Computed values

At the r2SCAN+rVV10 level, a (001) slab of BaCsNbSb8Ti5 [Fmm2, #42] shows an E_surf of 0.20 J/m^2.
According to r2SCAN+rVV10, ordered GaSb0.25P0.75 [Pmn21, #31] has a formation energy of -0.40 eV atom⁻¹.
According to r2SCAN+rVV10, a (101) slab of ordered GeSe1.5S0.5 [I212121, #24] has an ionization potential (semilocal DFT) of 5.78 eV and an electron affinity χ from a semilocal functional of 4.43 eV.
According to r2SCAN+rVV10, Cs4Se4Zn [P21212, #18] has a ρ_calc of 4.06 g cm⁻³ and a cohesion energy of 2.80 eV atom⁻¹.
At the r²SCAN level, Y6Ti21C26 [Fm-3m] shows a ρ_calc of 5.05 g cm⁻³, an energy relative to the most stable decomposition products of 185 meV per atom, a cohesion energy of 6.74 eV atom⁻¹ and a DOS at the Fermi level of 0.24 per eV per atom.
At the a learned potential, on slabs that it relaxed and DFT didn't level, C3Ge2HfTa3 [P3m1, #156] shows a mean surface energy γ of the equilibrium morphology (slabs relaxed by ML force field, not by DFT) of 1.66 J/m^2, a relative area of the predominant {hkl} family on the equilibrium crystal shape (ECS), from MLIP-optimized slabs without DFT reoptimization of 40 %, a flatness of the Wulff polyhedron based on surface slabs relaxed only with a machine-learned force field of 1.82, an equilibrium morphology elongation (slabs optimised with an ML potential, not with DFT) of 1 and an equilibrium morphology sphericity (slabs optimised by ML potential, not by DFT) of 0.81.
According to r2SCAN+rVV10, InO6TeTl [P321, #150] has a cell volume per atom of 12.8 Å^3/atom.
According to PBEsol, C2N5Ti8 [Immm, #71] has a ρ_calc of 5.26 g cm⁻³, an energy relative to the most stable decomposition products of 7 meV per atom and a DOS at the Fermi level of 0.33 per eV per atom.
According to a learned potential, on slabs that it relaxed and DFT didn't, Cu2Se4SiSr [P3121, #152] has a mean surface energy γ of the equilibrium morphology (slabs relaxed by ML force field, not by DFT) of 0.52 J/m^2, a relative area of the predominant {hkl} family on the equilibrium crystal shape (ECS), from MLIP-optimized slabs without DFT reoptimization of 35 %, a flatness of the Wulff polyhedron based on surface slabs relaxed only with a machine-learned force field of 1, an equilibrium morphology elongation (slabs optimised with an ML potential, not with DFT) of 1.08 and an equilibrium morphology sphericity (slabs optimised by ML potential, not by DFT) of 0.94.
According to r²SCAN, Bi2La2Mg3NiO24Sr4Ta4 [P-1, #2] has a cell volume per atom of 12.7 Å^3/atom.
According to r2SCAN+U, MgV3O4 [I4/mmm] has a maximum local magnetic moment of 2.19 Bohr magnetons, a magnetic polarization J of 0.00 T and an energy change from FM to the most stable non-FM ordering of -273 meV per magnetic atom.
At the the tool for HSE06 with many-body dispersion level, Pb5Sn5Se9S [Cm] (scheme: MBD-FI, parts: layers) shows an exfoliation energy per unit area from dispersion-uncorrected HSE06 of 8.7 meV/Å^2.
At the r²SCAN level, CCa2 [P42/mnm, #136] shows a cell volume per atom of 23.9 Å^3/atom.
According to r2SCAN+rVV10, ordered Mg0.75Cd0.25B4 [Pm, #6] has a cell volume per atom of 9.1 Å^3/atom.
At the r2SCAN+rVV10 level, the (100) surface of AlGeAsO6 [P42nm] shows an ionization potential (semilocal DFT) of 8.63 eV and an electron affinity χ from a semilocal functional of 5.89 eV.
At the HSE06 level, IrO20TaTi8 [I-4, #82] shows a theoretical band gap Eg of 1.90 eV.
According to r²SCAN, AuRb2 [P42/mnm, #136] has a theoretical band gap Eg of 0.00 eV.
According to HSE06, In4S4Ti [P21/c, #14] has a theoretical smallest direct band-gap energy Eg,dir of 1.59 eV.
At the HSE06 level, BaGeMg3N4 [P-1, #2] shows a theoretical band gap Eg of 3.65 eV.
At the r²SCAN level, Ti3Ge [P42/n] (elements: metals) shows a minimum site-exchange energy of two unlike atoms of 2.95 eV.
According to r²SCAN, Ca3NSb [Cmcm, #63] has a formation energy of -1.04 eV atom⁻¹.
At the r2SCAN+U level, FeMnO24P6Sb2Ti [P1, #1] (remark: the magnetic order is undecided) shows a maximum local magnetic moment of 4.36 Bohr magnetons, a magnetic polarization J of 0.24 T and an energy change from FM to the most stable non-FM ordering of -1 meV per magnetic atom.
According to r²SCAN, Ba4GeO3 [P21/m, #11] has a ρ_calc of 5.73 g cm⁻³, an energy relative to the most stable decomposition products of 34 meV per atom, a cohesion energy of 4.78 eV atom⁻¹ and a DOS at the Fermi level of 0.18 per eV per atom.
According to r²SCAN, NdO4Ta [P21/c, #14] (remark: 4f levels left out) has a theoretical band gap Eg of 5.16 eV.